DFT results

[evGW0@r²SCAN] 3R-WS2 in R3m, sheet, 1 layer: theoretical lowest direct bandgap = 3.034 eV [expt.: bulk WS2 (3R, R3m): smallest direct gap 2.06 eV (77 K, A exciton transition energy, exciton binding not added)]
[r2SCAN meta-GGA] Zr4AuAg in P4/mmm, (110) surface, 4.6 Å film: vacuum work function = 3.98 eV